DFT results

CH2 adsorbed on the Ru(0001)(2×2)-O surface with O in hcp hollows at 1/4 ML (molecular adsorption, coverage 0.99 nm⁻²) was studied in RPBE, where its length of the shortest adsorbate-to-surface C-Ru bond equals 2.05 Å.